{"compound": "Lu₃YC₃", "space_group": "R3c", "method": "r2SCAN", "formation enthalpy [eV/atom]": -0.47}
{"compound": "ScIrSeS₂", "space_group": "Pnma", "method": "r2SCAN", "formation enthalpy [eV/atom]": -1.16}
{"compound": "Zr₃BN", "space_group": "Cmcm", "method": "r2SCAN", "formation enthalpy [eV/atom]": -1.07}
{"compound": "Sc3VB8", "space_group": "P6/mmm", "method": "r2SCAN", "formation enthalpy [eV/atom]": -0.88}
{"compound": "LiScIrAs", "space_group": "F4̄3m", "method": "r2SCAN", "formation enthalpy [eV/atom]": -0.83}
{"compound": "BaCr₂VO₆", "space_group": "Cmcm", "method": "r2SCAN+U", "formation enthalpy [eV/atom]": -2.61}
{"compound": "pyrite copper disulfide", "method": "PBEsol", "formation enthalpy [eV/atom]": -0.18}
{"compound": "Co₁₂Pt₁₇", "space_group": "I4̄3m", "method": "r2SCAN", "formation enthalpy [eV/atom]": -0.08}
{"compound": "Ca2Pd6C", "space_group": "Fm-3m", "method": "r2SCAN", "formation enthalpy [eV/atom]": -0.48}
{"compound": "Cu2CdSiTeSe3", "space_group": "Cm", "method": "r2SCAN", "formation enthalpy [eV/atom]": -0.40}
{"compound": "Ag₂TaNbO₆", "space_group": "R3", "method": "HSE06", "formation enthalpy [eV/atom]": -2.01}
{"compound": "rhombohedral silver bismuth selenide", "method": "HSE06", "formation enthalpy [eV/atom]": -0.31, "observed": "AgBiSe2 (P-3m1): formation enthalpy = -94.1 kJ/mol (298 K, EMF)"}
{"compound": "LiW₃O₅N", "space_group": "Cmc2₁", "method": "r2SCAN+U", "formation enthalpy [eV/atom]": -1.65}
{"compound": "Ca₃PrGe₄", "space_group": "Pmm2", "method": "MS2", "formation enthalpy [eV/atom]": -0.71}
{"compound": "CaY₆SbS₇", "space_group": "F4̄3m", "method": "r2SCAN", "formation enthalpy [eV/atom]": -2.19}
{"compound": "Mg₆ZnBe₅Si₆O₂₄", "space_group": "P1", "method": "r2SCAN", "formation enthalpy [eV/atom]": -2.95}